Computed values

1. HfZrO4 (#7), aluminum-for-zirconium substitution complexed with an aluminum-for-hafnium substitution (Al(Zr)–Al(Hf)), polar orthorhombic phase, Hf and Zr in alternate (001) planes, charge -1, spin 1/2, about C1 symmetry, nucleus: Al with 6 O at 1.90 to 2.16 Å, part of the defect, 4.28 Å from the atom with the most spin: HSE06 hybrid DFT (remark: this charge is never the stable one; the isotropic part lacks core polarization) a_iso(²⁷Al) -0.10 MHz, ²⁷Al anisotropic hyperfine constant b (A∥ = a + 2b) 0.22 MHz
2. amorphous SiOCN with 11% H (modelled as Si40O40N18C10H14), reaction Si-C + HBr → Si-Br + H-C of one molecule with one Si-C bond, at one 1.84 Å bond picked as typical, with the attacked Si bonded to 1 O and 3 C, and the leaving C to 2 H and 2 Si at angles of 105°, 109° and 114° to the bond: r²SCAN on r²SCAN+rVV10 geometries (remark: the same calculation in r2SCAN+rVV10 missed its lab check on reaction energies; the glass is a bond-switching model) energy of the product minus that of the free molecule plus the empty glass 1.15 eV